Crystal, Space group, Method, Remark, Result
Cd2AgRb3F9, "P-3m1, no. 164", r2SCAN meta-GGA, -, nearest-neighbour bond length d(Cd–F) 2.20 Å; nearest-neighbour bond length d(Ag–F) 2.21 Å; nearest-neighbour bond length d(Rb–F) 3.07 Å
C16H6CoN10, "P21/c, no. 14", r2SCAN+rVV10, -, avg. Bader vol. (Co) 8.8 Å3; avg. Bader vol. (C) 9.1 Å3; avg. Bader vol. (N) 20.3 Å3; avg. Bader vol. (H) 6.1 Å3
SnCu2Hf2, "Cmmm, no. 65", r2SCAN meta-GGA, "metallic, and in good metals electrons carry most of the heat", B/G ratio 2.36; P-wave velocity VP 4.20 km/s; transverse elastic wave velocity vt 2.18 km/s; Debye-averaged speed of sound 2.44 km/s; Debye temperature 280 K; lower limit of lattice thermal conductivity 0.71 W m⁻¹ K⁻¹
IrCo3, "Pmmm, no. 47", r2SCAN meta-GGA, -, (ρλ)_max (worst transport axis) 8.73 ×10⁻¹⁶ Ω m²; spin polarization of the current 20 %